Within PBEsol, orthorhombic InGa$_3$P$_2$Sb$_2$ (Fmm2, no. 42) is found to have a Ga–neighbour distance averaged over the 4 closest atoms of 2.513 Å.

β-Ga$_2$O$_3$ (C2/m, no. 12) was studied in PBEsol, where its Ga–neighbour distance averaged over the 4 closest atoms equals 1.906 Å.

Within PBE, monoclinic In$_3$AlGa$_2$N$_6$ (Cm, no. 8) is found to have a Ga–neighbour distance averaged over the 4 closest atoms of 1.999 Å and an Al–neighbour distance averaged over the 4 closest atoms of 1.932 Å.

monoclinic ScInGaN$_3$ (Cm, no. 8) was studied in PBEsol, where its Ga–neighbour distance averaged over the 4 closest atoms equals 1.977 Å.

Within PBEsol, triclinic Al$_5$Ga$_3$C$_2$O$_8$ (P1, no. 1) is found to have a Ga–neighbour distance averaged over the 4 closest atoms of 1.912 Å.

Within r2SCAN, In3GaAlPAs4 (Cm) is found to have a Ga–neighbour distance averaged over the 4 closest atoms of 2.471 Å and an In–neighbour distance averaged over the 4 closest atoms of 2.616 Å.

Within PBEsol, monoclinic In$_3$GaPAs$_2$Sb (Pm, no. 6) is found to have a Ga–neighbour distance averaged over the 4 closest atoms of 2.534 Å and an In–neighbour distance averaged over the 4 closest atoms of 2.646 Å.

InGaSc2Al4O12 (P-1) was studied in PBE, where its Ga–neighbour distance averaged over the 4 closest atoms equals 1.944 Å.

Within PBEsol, monoclinic InGa$_2$N$_3$ (Cm, no. 8) is found to have a Ga–neighbour distance averaged over the 4 closest atoms of 1.976 Å.

Within PBE, orthorhombic AlGa$_3$Sb$_2$As$_2$ (Fmm2, no. 42) is found to have a Ga–neighbour distance averaged over the 4 closest atoms of 2.595 Å.

Al2GaP3O12 (C2) was studied in PBE, where its Ga–neighbour distance averaged over the 4 closest atoms equals 1.843 Å and its Al–neighbour distance averaged over the 4 closest atoms equals 1.753 Å.

InGaN2 (Cm) was studied in PBEsol, where its Ga–neighbour distance averaged over the 4 closest atoms equals 1.979 Å.